* near-interfacial V_O center in the SiO2 (amorphous)/β-Ga2O3(-201) stack, 5.1 Å into the amorphous SiO2 from interface 1, total charge 0, reaction: Si-Si + H2 → Si-H + H-Si: r²SCAN+rVV10 (remark: one path at one site in one model; not checked against measurements) backward barrier 2.53 eV
* solid Hf2(C6H15NSi)2(NMe2)4 (C6H15NSi has SMILES CC[Si]([N-2])(CC)CC), molecular crystal, space group P21/c, 2 formula units per primitive cell, hypothetical packing copied from the Ti analogue: rev-vdW-DF2 mass density 1.681 g/cm^3, lattice parameter (unique axis) 12.835 Å, lowest optical phonon frequency at Γ 24 cm⁻¹
* amorphous oxide of Ga and Zn in the atomic ratio 5:1, Zn atom (neighbours O at 1.87, 1.98, 2.00 and 2.47 Å; nearest metal Zn at 2.87 Å; 3.32 Å from the defect) at an O vacancy (charge +2; the missing O was bonded to 3 Ga; nearest metals Ga at 2.3 Å, Ga at 2.3 Å, Ga at 2.9 Å, Ga at 3.0 Å and Zn at 3.3 Å): HSE06 ΔSCF on r²SCAN geometries (remark: not checked against measurements; a learned potential made the glass; includes a lasting rearrangement of the glass; without the cell's charged background, about 0.2 eV higher per unit of positive charge) zinc 2p core-level binding energy minus its mean value in the film without defects 0.57 eV
* low-density non-crystalline InGaZnO4 (mass density 5.53 g/cm³), Zn atom (neighbours O at 1.87, 1.92 and 1.98 Å; nearest metal In at 2.68 Å; 2.61 Å from the defect) at an O vacancy holding one H (charge 0; as H on metal; the missing O was bonded to 2 In, 1 Ga and 1 Zn; nearest metals Ga at 1.8 Å, In at 2.0 Å, In at 2.5 Å, Zn at 2.6 Å and In at 3.2 Å): r2SCAN meta-GGA (remark: a learned potential made the glass; this form is never the stable one in HSE06) integrated s spin density within the atom's PAW sphere 0.018 electrons, n_p↑ − n_p↓ within the atomic PAW sphere 0.041 electrons, spin-up minus spin-down d occupation in the atom's PAW sphere 0.023 electrons
* hydrogen interstitial defect in a-Sn-Zn-O, Sn/Zn = 1/2, 154-atom sample no. 2: DD-PBE0 (remark: a learned potential made the glass; not checked against measurements; corrected for the glass's own relaxation) thermodynamic transition level (+1/-1) below E_C (most favorable site per charge state, only hydride configurations at q = -1) -0.35 eV, E_CBM − ε(+1/-1), each charge state in its own ground-state site 0.04 eV
* diamond (C), Si(C)–Be(C) center, charge -1, spin 1/2, about C3v symmetry, nucleus: C with 3 C at 1.51 to 1.53 Å and 1 Be at 1.61 Å, 2.51 Å from the atom with the most spin, mean of 3 alike: r²SCAN on HSE06 geometries (remark: in a test radical the isotropic part was over 25% off the all-electron value) ¹³C isotropic hyperfine parameter a_iso 22.5 MHz, ¹³C anisotropic hyperfine parameter b (A∥ = a + 2b) 8.13 MHz
* reaction AlH3(N(CH3)3)* → AlH2(N(CH3)3)* + H* on Al/Co-terminated CoAl(110) precovered with 6.6 Cl per nm², 0.91 nm² cell: rev-vdW-DF2 (remark: this method missed its lab check on clean surfaces' barriers; the layer rearranges into a higher form than its reference, and a lower one may exist) intrinsic activation energy of the surface step, from the adsorbed reactant 0.19 eV, transition-state energy referenced to the vapor-phase reactant -2.57 eV, ΔE_a,app (covered − clean), with gas-phase reference states 0.83 eV
* F-adsorbed HfN(100) (θ = 4.9 F/nm², initially adsorbate-free surface), removal of one surface atom as HfF4(g), 0.81 nm² cell: r²SCAN+rVV10 (remark: not checked against measurements; an upper bound; r2SCAN+rVV10's magnetism here may be an artefact) ΔE_rem (minimum over sites found, any ligands supplied by the surface) 6.12 eV
* AlN (10-10) face with all top aluminum sites singly occupied by NH2 and all top nitrogen sites singly occupied by hydrogen, Cl atom (bonded to Ti; one of 4 alike) of intact adsorbed TiCl4, coverage 1.08 per nm²: r²SCAN ΔSCF on r²SCAN+rVV10 geometries (remark: not checked against measurements) Cl 2p3/2 binding energy minus that of Cl bonded to Ti in gaseous TiCl4 -3.66 eV, initial-state term of ΔE_B(Cl 2p3/2) relative to Cl attached to Ti in TiCl4 gas -2.48 eV, final-state component ΔE_final of the Cl 2p3/2 shift from Cl bonded to Ti in TiCl4 gas -1.18 eV
* α-Al2O3, Mo(Al), charge -1, spin 1, about C3 symmetry, nucleus: O with 3 Al at 1.80 to 1.93 Å and 1 Mo at 2.10 Å, 2.1 Å from the atom with the most spin, mean of 3 alike: PBEsol on HSE06 geometries ¹⁷O hyperfine coupling (A_xx + A_yy + A_zz)/3 0.60 MHz, ¹⁷O dipolar hyperfine coupling T (A∥ = a_iso + 2T) 1.81 MHz, ¹⁷O quadrupole coupling constant 2.32 MHz, net spin within the atom's Voronoi cell 0.071 electrons
* c-BAs, Ti(B), net spin 0 μB at charge +1 and 1 μB at charge 0, in a metastable form at charge 0: r2SCAN meta-GGA (remark: it has rearranged away from the named sites; such barriers missed their lab check, and real ones can be far lower) activation barrier for capture of a hole at charge 0, Marcus model 0.29 eV
* Si, N(i)–As(Si) center, net spin 1 μB at charge +1 and 0 μB at charge 0: HSE06 + one-dimensional multiphonon theory (remark: one charge is never the lowest (negative U); such values missed their lab check badly, and real capture can be far faster) σ_p (direct multiphonon, 300 K, q = 0) 2.4e-15 cm², σ_p (direct multiphonon, 150 K, q = 0) 8.9e-16 cm², σ_p (direct multiphonon, 450 K, q = 0) 3.1e-15 cm², hole capture coefficient C_p at room temperature by direct multiphonon capture, initial charge state 0 3.7e-08 cm³/s, E_a of the hole-capture cross-section σ_p(T) around 300 K (initial charge state q = 0) 0.02 eV
* amorphous oxide of In and Zn in the atomic ratio 5:1, O atom (bonded to 3 In and 1 Zn at 1.95 to 2.47 Å), defect-free, quenched sample 5: r2SCAN meta-GGA (remark: such values missed their lab check; a learned potential made the glass; the sign means little, as η is near 1) NQCC C_Q for ¹⁷O 2.10 MHz, quadrupolar asymmetry parameter η_Q 0.92
* Mo in Im-3m, ordered Ti-for-Mo substitution (1 per 16 Mo sites), neutral Mo15Ti cell of symmetry Pm-3m, in tension along [100], other stresses relaxed: GGA-PBEsol (remark: not checked against measurements; earlier instabilities weren't tested) theoretical tensile strength, taken at the first true-stress peak 30.3 GPa, engineering tensile strain at peak stress 13.8 %
* one Ag adatom on strained Ir(111) (ε_xx = ε_yy = +3%): GGA-PBEsol (remark: the same calculation in r2SCAN+rVV10 missed its lab check on metal adatoms) E_ads (vs. isolated atom, negative = bound) -2.967 eV
* cubic CaF2, interstitial Ni diffusion, path: the lowest for long-range travel, charge 0: HSE06 hybrid DFT (remark: not checked against measurements) migration barrier 0.71 eV, ΔV_m (> 0 if the migration barrier rises under compression) -10.7 Å³, biaxial strain sensitivity of the activation energy for migration, (001) plane, tension positive, signed minimum over orientations 63 meV/%, biaxial strain sensitivity of the activation energy for migration, (001) plane, tension positive, signed maximum over orientations 121 meV/%, lower limit over orientations of the slope of hopping barrier versus tensile strain, uniaxial loading along [110] 10 meV/%, maximum strain derivative of the migration barrier over orientations, uniaxial stress along [110] (tensile strain positive) 53 meV/%
* bare GaN(10-10) surface, ordered monolayer of C6H6O (R-OH → RO* + H*, R = phenyl, H* on a surface anion), 3.04 molecules per nm², 1 per cell: BEEF-vdW on rev-vdW-DF2 geometries (remark: not checked against measurements) energy change per molecule on reaction of the gas with the uncoated surface (negative if energy is released) -2.77 eV
* bulk crystalline YF3 in Pnma, etch reaction YF3(s) + 3 HBr(g) → YBr3(g) + 3 HF(g): RPBE//r²SCAN+rVV10 (remark: only r2SCAN+rVV10 has a lab check's verdict) energy change of the overall reaction per etched atom 2.79 eV
* hydroxylated monoclinic HfO2(001) (7.6 bridging OH per nm²) with adsorbed WCl5, coverage 0.95 per nm², intact: r²SCAN+rVV10 (remark: a bond of the surface opens) min. d(Cl–Hf), adsorbate Cl to surface Hf 2.70 Å, min. d(W–O), adsorbate W to surface O 1.82 Å, shortest hydrogen bond donated by surface O-H groups, H···Cl distance 2.04 Å, largest change in d(W–Cl) from the free to the adsorbed molecule 0.291 Å
* SnS-type PbSnSe2 monolayer, SnSe side up and PbSe side down, in a form with the polar displacement turned along the zigzag axis, on the polar form's lattice: r2SCAN meta-GGA (remark: not checked against measurements) total-energy difference E − E(polar) 27.05 meV per 4-atom cell
* InAlP2 (P-4m2) with Zn on 3.12% of the In sites (3.4×10²⁰ cm⁻³), ordered alloy, periodic array of neutral dopants, at the undoped r2SCAN lattice, no spin-orbit coupling: r2SCAN meta-GGA (remark: not checked against measurements) free holes per dopant 1
* amorphous oxide of Ga and Zn in the atomic ratio 1:1, O atom (neighbours Ga at 1.83 Å (which has 4 O), Ga at 1.90 Å (4 O), Ga at 2.12 Å (4 O); 2.57 Å from the defect) at interstitial H (charge -1; as H on metal; nearest metals Ga at 1.5 Å, Zn at 2.1 Å, Ga at 2.7 Å, Zn at 2.9 Å and Ga at 3.1 Å): r2SCAN meta-GGA (remark: not checked against measurements; a learned potential made the glass; usually not the lowest form at this charge; includes a lasting rearrangement of the glass; without the cell's charged background, about 0.2 eV higher per unit of positive charge; with the core hole its sign may differ) initial-state O 1s core-level binding energy shift relative to the O average in the defect-free film 0.20 eV, initial-state chemical shift of the O 1s XPS binding energy from the same atom's defect-free value -0.62 eV
* one He atom + pristine 1L-MoTe2 (1H phase, no substrate), at the transition state for passing through: r²SCAN+rVV10 distance from the midplane of the sheet 0.93 Å, Bader net charge Q_He -0.14 e, minimum He(guest)–Mo(sheet) distance 2.30 Å, minimum He(guest)–Te(sheet) distance 2.40 Å, opening enlargement, mean lateral displacement of the nearest Mo atoms away from the guest 0.14 Å, opening enlargement, mean lateral displacement of the nearest Te atoms away from the guest 0.20 Å
* bare m-ZrO2(-111) surface, one impact of a neutral 25 eV Ar atom, incident along the normal, on a line that passes 0.79 Å from O 1.2 Å below the top and 1.61 Å from Zr 1.2 Å below the top, slab at 0 K, at the moment of the greatest force on the projectile: PBEsol on r²SCAN geometries (remark: not checked against measurements; one trajectory, not a mean) E_pot − E_pot(slab at rest, projectile at ∞) 11.10 eV